First-principles data

Formula & Symmetry & Case & Functional & Result \\
\hline
WCrB₈ & C2/m & -4.5% equibiaxial strain in (100) & DFT-PBE & longest W bond length in the first coordination shell 2.290 Å; strain perpendicular to the (100) plane 2.182 % \\
monoclinic tungsten trioxide & P2₁/c & -1.6% equibiaxial strain in (001) & DFT-PBEsol & longest W bond length in the first coordination shell 2.129 Å; strain perpendicular to the (001) plane 0.628 % \\
WMo₃S₄Te₄ & Pm & +1% equibiaxial strain in (001) & r2SCAN+D3(BJ) & longest W bond length in the first coordination shell 2.847 Å; strain perpendicular to the (001) plane -1.104 % \\
TiWSi₄ & Amm2 & -1.2% equibiaxial strain in (001) & DFT-r2SCAN & longest W bond length in the first coordination shell 2.706 Å; strain perpendicular to the (001) plane 1.395 % \\
NbWMo₂Se₈ & Pmm2 & -1.5% equibiaxial strain in (010) & PBE+D3(BJ) & longest W bond length in the first coordination shell 2.529 Å; strain perpendicular to the (010) plane 0.621 % \\
NbW6 & Fmmm & -1% uniaxial strain along [100] & DFT-PBEsol & longest W bond length in the first coordination shell 3.224 Å; mean lateral strain ε_lat 0.272 % \\
W₇Mo & C2/m & [010] axis strained uniaxially by -1.6% & DFT-PBE & longest W bond length in the first coordination shell 2.769 Å; mean lateral strain ε_lat 0.491 % \\
W2Co2CuAl3 & Pmmm & +0.75% biaxial strain in the (100) plane & DFT-PBE & longest W bond length in the first coordination shell 2.777 Å; strain perpendicular to the (100) plane -1.103 % \\
WMoSi₄ & C2/m & [100] axis strained uniaxially by -2% & DFT-PBEsol & longest W bond length in the first coordination shell 2.615 Å; mean lateral strain ε_lat 0.367 % \\
W₂O₃S₃ & Cmm2 & [010] axis strained uniaxially by +0.5% & PBE+D3(BJ) & longest W bond length in the first coordination shell 2.357 Å; mean lateral strain ε_lat -0.633 % \\
HfWTi₂O₈ & Pm & [100] axis strained uniaxially by -4.5% & DFT-r2SCAN & longest W bond length in the first coordination shell 2.037 Å; mean lateral strain ε_lat 1.656 % \\
W₂GeSi₃ & Amm2 & [100] axis strained uniaxially by +2% & DFT-PBE & longest W bond length in the first coordination shell 2.711 Å; mean lateral strain ε_lat -0.269 % \\
TiWMo₂Se₆Te₂ & Cm & -1% equibiaxial strain in (100) & PBE+D3(BJ) & longest W bond length in the first coordination shell 2.745 Å; strain perpendicular to the (100) plane 0.471 % \\
WMoP₂I₂ & Pmc2₁ & - & r2SCAN+D3(BJ) & longest W bond length in the first coordination shell 3.010 Å \\
W₂MoReS₈ & Imm2 & [100] axis strained uniaxially by -3.6% & PBE+D3(BJ) & longest W bond length in the first coordination shell 2.419 Å; mean lateral strain ε_lat 0.747 % \\
HfW₂TiO₈ & P2/m & +1.2% equibiaxial strain in (001) & DFT-r2SCAN & longest W bond length in the first coordination shell 2.051 Å; strain perpendicular to the (001) plane -1.587 % \\
WMo₂ & C2/m & -2% equibiaxial strain in (001) & DFT-PBEsol & longest W bond length in the first coordination shell 2.734 Å; strain perpendicular to the (001) plane 1.792 % \\
Ta₃W₂Ru₅ & P2/m & at 16 GPa & DFT-PBE & longest W bond length in the first coordination shell 2.943 Å; (V − V0)/V0 -5.200 % \\
W₃MoSi₈ & C2/m & [100] axis strained uniaxially by -0.75% & DFT-PBEsol & longest W bond length in the first coordination shell 2.614 Å; mean lateral strain ε_lat 0.137 % \\
MoW₂S₉ & Cmmm & at 1 GPa & DFT-PBEsol & longest W bond length in the first coordination shell 2.327 Å; (V − V0)/V0 -1.304 % \\
W₂MoSi₆ & C222 & -1% equibiaxial strain in (010) & DFT-PBEsol & longest W bond length in the first coordination shell 2.646 Å; strain perpendicular to the (010) plane 0.539 % \\
PbWS₂Se₂ & P2/m & [001] axis strained uniaxially by +0.8% & rev-vdW-DF2 & longest W bond length in the first coordination shell 2.514 Å; mean lateral strain ε_lat -0.383 % \\
NbWMo₆ & Pmmm & [100] axis strained uniaxially by +3.6% & DFT-PBE & longest W bond length in the first coordination shell 2.774 Å; mean lateral strain ε_lat -0.849 % \\
W₂AlN₃ & Immm & at 16 GPa & DFT-PBEsol & longest W bond length in the first coordination shell 2.227 Å; (V − V0)/V0 -4.109 % \\
WCoPtNi & Pmmm & - & DFT-PBEsol & longest W bond length in the first coordination shell 2.680 Å \\
TaWN₂ & Pmm2 & +0.75% equibiaxial strain in (001) & DFT-r2SCAN & longest W bond length in the first coordination shell 2.227 Å; strain perpendicular to the (001) plane -0.424 % \\
WMoTe₄ & Cm & [010] axis strained uniaxially by -0.8% & rev-vdW-DF2 & longest W bond length in the first coordination shell 2.737 Å; mean lateral strain ε_lat 0.198 % \\
TiW & Cmmm & - & DFT-PBEsol & longest W bond length in the first coordination shell 2.746 Å \\
raspite (lead tungstate) & P2₁/c & [100] axis strained uniaxially by -0.5% & DFT-PBE & longest W bond length in the first coordination shell 2.255 Å; mean lateral strain ε_lat 0.152 % \\
WRe3O12 & Pmm2 & -0.8% uniaxial strain along [100] & rVV10 & longest W bond length in the first coordination shell 1.971 Å; mean lateral strain ε_lat 0.382 % \\
WVC₂ & Pmm2 & -2.25% equibiaxial strain in (100) & DFT-PBE & longest W bond length in the first coordination shell 2.166 Å; strain perpendicular to the (100) plane 0.943 % \\
HfZrW2Mo2 & Imm2 & - & DFT-r2SCAN & longest W bond length in the first coordination shell 2.696 Å \\